Compound  Symmetry  Theory  Density of states within about 0.4 eV of the Fermi level [states/eV per atom]
Hf3CN  R32, rhombohedral  LAK  0.513
Li2AgBi  F-43m, cubic  rSCAN  0.056